With vdW-DF-C09, we obtain for the (101) surface of MnAu4Ag (P4/mmm, no. 123) (12.5 Å film) (remark: not the ground state) a net magnetization of 0.71 μ_B/atom. Calculations on MgNi3 (P63/mmc, no. 194) with PBEsol+SOC yield a net magnetization of 0.28 μ_B/atom. With PBEsol, we obtain for the (001) surface of FeGeO3 clinopyroxene (C2/c, no. 15) (10.0 Å film) a net magnetization of 0.80 μ_B/atom. With PBEsol, we obtain for Hf3V3Nb2Co4 (I4/mmm, no. 139) a net magnetization of 0.17 μ_B/atom.